Q: What does PBEsol give for Cu<sub>5</sub>Pt (Cmmm) (+1% uniaxial strain along [001])?
A: The D(E) averaged from about 0.2 eV below to about 0.2 eV above E<sub>F</sub> is 0.318 states/eV per atom, the strain energy per atom is 0.395 meV atom⁻¹ and the tension-positive uniaxial stress is 1.072 GPa.

Q: What does PBE give for Al<sub>2</sub>In<sub>2</sub>N<sub>3</sub>P (Pmm2)?
A: The D(E) averaged from about 0.2 eV below to about 0.2 eV above E<sub>F</sub> is 0.077 states/eV per atom.

Q: What does PBEsol give for WMoN2 (Imm2)?
A: The D(E) averaged from about 0.2 eV below to about 0.2 eV above E<sub>F</sub> is 0.419 states/eV per atom.

Task: estimate the PBEsol result for rock-salt lanthanum monoselenide (at 1.5 GPa).
Answer: D(E) averaged from about 0.2 eV below to about 0.2 eV above E<sub>F</sub> 0.570 states/eV per atom and Fermi velocity averaged over the Fermi surface 7.156 10⁵ m/s

Task: estimate the rev-vdW-DF2 result for germanium selenide (P6<sub>3</sub>/mmc).
Answer: D(E) averaged from about 0.2 eV below to about 0.2 eV above E<sub>F</sub> 0.144 states/eV per atom, G<sub>Hill</sub> 30.39 GPa, Hill Young's modulus E<sub>H</sub> 77.04 GPa, Poisson's ratio (Voigt–Reuss–Hill average) 0.268, longitudinal sound velocity v<sub>l</sub> (polycrystalline) 4.178 km s⁻¹ and transverse elastic wave velocity in the polycrystal 2.354 km s⁻¹

Q: What does PBEsol give for L12 Ir<sub>3</sub>Sc (Pm-3m)?
A: The D(E) averaged from about 0.2 eV below to about 0.2 eV above E<sub>F</sub> is 1.021 states/eV per atom, the Fermi velocity averaged over the Fermi surface is 4.028 10⁵ m/s, the G<sub>Hill</sub> is 128.0 GPa, the Hill Young's modulus E<sub>H</sub> is 332.2 GPa, the elastic constant C<sub>11</sub> is 372.7 GPa and the elastic constant C<sub>12</sub> is 224.8 GPa.

Task: estimate the LAK result for TiAl<sub>2</sub>PbO<sub>6</sub> (P-3m1).
Answer: D(E) averaged from about 0.2 eV below to about 0.2 eV above E<sub>F</sub> 0.371 states/eV per atom, degree of spin polarisation around E<sub>F</sub> 53.08 % and maximum spin magnetic moment on a single atom 0.245 μB

Q: What does rev-vdW-DF2 give for Al<sub>2</sub>Ni (P-3m1) (-0.8% uniaxial strain along [0001])?
A: The D(E) averaged from about 0.2 eV below to about 0.2 eV above E<sub>F</sub> is 0.421 states/eV per atom.

Task: estimate the PBEsol+U result for Ir<sub>3</sub>Gd (Pm-3m).
Answer: D(E) averaged from about 0.2 eV below to about 0.2 eV above E<sub>F</sub> 1.020 states/eV per atom, Fermi velocity averaged over the Fermi surface 4.302 10⁵ m/s, degree of spin polarisation around E<sub>F</sub> 7.21 % and maximum spin magnetic moment on a single atom 6.997 μB

Task: estimate the PBEsol result for Sn2Ge5C (R3m).
Answer: D(E) averaged from about 0.2 eV below to about 0.2 eV above E<sub>F</sub> 0.102 states/eV per atom

Q: What does PBE+D3(BJ) give for BAlPSb (Pmm2)?
A: The D(E) averaged from about 0.2 eV below to about 0.2 eV above E<sub>F</sub> is 0.300 states/eV per atom and the Fermi velocity averaged over the Fermi surface is 5.818 10⁵ m/s.

Q: What does RPBE give for ScAsSe<sub>2</sub>Te<sub>2</sub> (P-6m2) (remark: doubtful)?
A: The D(E) averaged from about 0.2 eV below to about 0.2 eV above E<sub>F</sub> is 0.685 states/eV per atom.

Q: What does LDA (VWN) give for PdIrMn<sub>6</sub> (P-6m2) (+0.8% uniaxial strain along [0001])?
A: The D(E) averaged from about 0.2 eV below to about 0.2 eV above E<sub>F</sub> is 0.777 states/eV per atom.

Q: What does PBE give for SnGaFe<sub>6</sub> (P4/mmm) (at 15 GPa)?
A: The D(E) averaged from about 0.2 eV below to about 0.2 eV above E<sub>F</sub> is 0.614 states/eV per atom, the degree of spin polarisation around E<sub>F</sub> is -42.68 % and the maximum spin magnetic moment on a single atom is 2.210 μB.

Q: What does PBEsol give for WMo2 (P-3m1) (+1.2% biaxial strain in the (0001) plane)?
A: The D(E) averaged from about 0.2 eV below to about 0.2 eV above E<sub>F</sub> is 0.572 states/eV per atom, the Fermi velocity averaged over the Fermi surface is 7.358 10⁵ m/s, the strain energy per atom is 5.894 meV atom⁻¹ and the mean biaxial stress (tension positive) is 5.381 GPa.

Q: What does r2SCAN give for Mo<sub>3</sub>NbC<sub>2</sub>N<sub>2</sub> (Pm) (-1.6% biaxial strain in the (010) plane)?
A: The D(E) averaged from about 0.2 eV below to about 0.2 eV above E<sub>F</sub> is 0.275 states/eV per atom, the strain energy per atom is 13.75 meV atom⁻¹ and the mean biaxial stress (tension positive) is -12.89 GPa.